First-principles data

Within r²SCAN, Co7Ge (Pmm2) is found to have a distance between nearest cobalt atoms of 2.45 Å and a shortest Co–Ge bond length of 2.48 Å.